Computed values

## cubic diamond (C), Be(C)-O(C), charge -1, spin 1/2, about Cs symmetry, nucleus: C with 4 C at 1.53 to 1.55 Å, 2.32 Å from the atom with the most spin, mean of 2 alike
HSE06 results
¹³C hyperfine A-tensor eigenvalue closest to zero: 38.9 MHz
middle principal component of the carbon-13 HFC tensor (ordered by magnitude): 39.3 MHz
A(¹³C) principal value (largest in magnitude): 52.4 MHz
core contribution to A_iso(¹³C): -3.63 MHz

## 4H-SiC (space group P6₃mc, hexagonal), B(Si)-Mg(Si), 4H polytype, charge 0, spin 3/2, on the quasi-cubic site of Si and the quasi-cubic site of Si, about C1 symmetry, nucleus: C with 3 Si at 1.85 to 1.87 Å and 1 Mg at 2.12 Å, 3.52 Å from the atom with the most spin, mean of 2 alike
HSE06 results
remark: the ground state is unsure
¹³C hyperfine A-tensor eigenvalue closest to zero: -0.39 MHz
middle principal component of the carbon-13 HFC tensor (ordered by magnitude): -0.79 MHz
A(¹³C) principal value (largest in magnitude): 42.1 MHz
core contribution to A_iso(¹³C): -17.1 MHz